Computed values

[MACE-MPA-0 (machine-learned potential)] Hf3NbO8 in Cmmm: bulk modulus = 266 GPa
[MACE-MPA-0 (machine-learned potential)] Al3P2Sb in P3m1: volume = 23.2 Å³ per atom
[PBE] Al1 Ti1 Zr2 in R-3m, [11-20] axis strained uniaxially by +0.8%: density of states within about 0.4 eV of the Fermi level = 1.005 states/eV per atom, largest spin moment on one atom = 1.217 μB, energy relative to the unstrained cell = 0.241 meV/atom, uniaxial stress, positive in tension = 0.559 GPa
[WC] B3 Co1 Ni2 in C2/m: density of states within about 0.4 eV of the Fermi level = 0.372 states/eV per atom
[rev-vdW-DF2] Br2 Mn1 O2 Ti1 in Pmm2: lattice constant a = 3.443 Å, lattice constant b = 3.786 Å, lattice constant c = 8.586 Å, density = 4.372 g/cm³, mean distance to the nearest neighbour = 2.175 Å, shortest distance from O to its first shell of neighbours = 1.919 Å
[PBE] orthorhombic NiGe in Pnma, +0.75% biaxial strain in the (001) plane: density of states within about 0.2 eV of the Fermi level = 0.295 states/eV per atom, energy relative to the unstrained cell = 1.039 meV/atom, mean in-plane stress, positive in tension = 1.734 GPa
[vdW-DF-C09] Pd1 Si1 in P213: density of states within about 0.2 eV of the Fermi level = 0.295 states/eV per atom
[PET-OMat-S (machine-learned potential)] rocksalt ZrN in Fm-3m: longitudinal speed of sound in a polycrystal = 7.554 km/s, transverse speed of sound in a polycrystal = 4.236 km/s, elastic Debye temperature = 610.8 K [lab value: Debye temperature 515 K (calorimetric)]